Computed values

α-cristobalite SiO2(101) with 2.4 OSiMe3 and 2.4 OH per nm², band of the antisymmetric deformation of CH3 bonded to Si (4 modes per cell) at the reacting site before the step O-H* + SiMe3(NMe2) → O-SiMe3* + HNMe2, 1.6 nm² cell; DFT-PBEsol (remark: such values missed their lab check in r2SCAN+rVV10; one of several forms of this termination); intensity-weighted mean harmonic frequency: 1385 cm⁻¹